Q: What does r2SCAN+rVV10 give for UY2Rb2Se6 (space group C2/m, No. 12)?
A: The electrons per atom (filled shells, Rb 4p) is 6.0, the band centre from the valence band top (filled shells, Rb 4p) is -11.18 eV, the electrons per atom (filled shells, Y 4d) is 1.7, the electrons per atom (filled shells, U 6d) is 2.4, the electrons per atom (filled shells, U 5f) is 2.9 and the band centre from the valence band top (filled shells, U 5f) is -0.66 eV.

Q: What does r2SCAN give for Zr13Sc3 (space group Amm2, No. 38)?
A: The electrons per atom (filled shells, Sc 3d) is 1.8, the band centre from the Fermi level (filled shells, Sc 3d) is -1.17 eV, the electrons per atom (filled shells, Zr 4d) is 3.1 and the band centre from the Fermi level (filled shells, Zr 4d) is -1.33 eV.

Task: estimate the r2SCAN+rVV10 result for cesium arsenide (space group P63cm, No. 185).
Answer: electrons per atom (filled shells, Cs 5p) 5.9, band centre from the valence band top (filled shells, Cs 5p) -10.02 eV, electrons per atom (filled shells, As 4s) 1.8, band centre from the valence band top (filled shells, As 4s) -8.32 eV, electrons per atom (filled shells, As 4p) 4.8 and band centre from the valence band top (filled shells, As 4p) -0.38 eV

Task: estimate the r2SCAN result for Rb2Ga2O9P2 (space group P-1, No. 2).
Answer: electrons per atom (filled shells, P 3p) 1.1, band centre from the valence band top (filled shells, P 3p) -4.74 eV, electrons per atom (filled shells, O 2p) 5.0 and band centre from the valence band top (filled shells, O 2p) -2.36 eV

Task: estimate the r2SCAN result for IrLa (space group P63/mmc, No. 194).
Answer: electrons per atom (filled shells, La 5d) 2.1, band centre from the Fermi level (filled shells, La 5d) -2.58 eV, electrons per atom (filled shells, La 4f) 0.2, band centre from the Fermi level (filled shells, La 4f) -1.96 eV, electrons per atom (filled shells, Ir 5d) 8.1 and band centre from the Fermi level (filled shells, Ir 5d) -2.23 eV

Q: What does r2SCAN give for Mg4Ag5 (space group P63/mcm)?
A: The electrons per atom (filled shells, Ag 4d) is 9.9 and the band centre from the Fermi level (filled shells, Ag 4d) is -5.19 eV.

Q: What does r2SCAN give for Yb2ZnS2O14Te2 (space group P-1, No. 2)?
A: The electrons per atom (filled shells, O 2p) is 4.9 and the band centre from the valence band top (filled shells, O 2p) is -2.72 eV.

Task: estimate the r2SCAN result for InHg2Ca3 (space group P4/mmm, No. 123).
Answer: electrons per atom (filled shells, Hg 5d) 10, band centre from the Fermi level (filled shells, Hg 5d) -7.57 eV, electrons per atom (filled shells, In 5s) 1.6, band centre from the Fermi level (filled shells, In 5s) -5.18 eV, electrons per atom (filled shells, In 5p) 3.0 and band centre from the Fermi level (filled shells, In 5p) -1.45 eV

Task: estimate the r2SCAN result for Y3Au4Ge4 (space group Immm).
Answer: electrons per atom (filled shells, Y 4d) 2.1, band centre from the Fermi level (filled shells, Y 4d) -2.93 eV, electrons per atom (filled shells, Au 5d) 9.6, band centre from the Fermi level (filled shells, Au 5d) -5.42 eV, electrons per atom (filled shells, Ge 4s) 1.4 and band centre from the Fermi level (filled shells, Ge 4s) -9.22 eV

Q: What does r2SCAN+U give for PtNiSbO6 (space group P42nm, No. 102)?
A: The electrons per atom (filled shells, Ni 3d) is 8.1, the band centre from the Fermi level (filled shells, Ni 3d) is -2.86 eV, the electrons per atom (filled shells, Pt 5d) is 7.4, the band centre from the Fermi level (filled shells, Pt 5d) is -4.47 eV, the electrons per atom (filled shells, Sb 5s) is 0.7 and the band centre from the Fermi level (filled shells, Sb 5s) is -8.79 eV.

Task: estimate the r2SCAN result for AlGaAgMg2 (space group P21/m, No. 11).
Answer: electrons per atom (filled shells, Al 3p) 2.5 and band centre from the Fermi level (filled shells, Al 3p) -3.81 eV

Q: What does r2SCAN give for Fr2NiH4 (space group P42/mnm)?
A: The electrons per atom (filled shells, Ni 3d) is 8.9, the band centre from the valence band top (filled shells, Ni 3d) is -0.69 eV, the electrons per atom (filled shells, H 1s) is 1.4 and the band centre from the valence band top (filled shells, H 1s) is -2.91 eV.